Calculated properties

formula; space group; case; theory; remark; result
RbLi2Bi; Fm-3m, No. 225; -; DFT (r2SCAN); -; direction-averaged hole mass m_h (harmonic mean) 0.189 m_e
Pt6SnPb5; R32, No. 155; ε_biax = -2.25% in the (0001) plane; PET-MAD-S 1.6 (machine-learned potential); -; "E_strained − E_unstrained 11.73 meV/atom; mean in-plane normal stress in the tension-positive convention -3.800 GPa"
Cr3Si; Fm-3m, No. 225; -; DFT (r2SCAN); "doubtful; without LO-TO splitting"; top zone-centre optical mode 359 1/cm
La6As3PSe2; C2; -; r²SCAN+SOC; -; E_f -2.0 eV per atom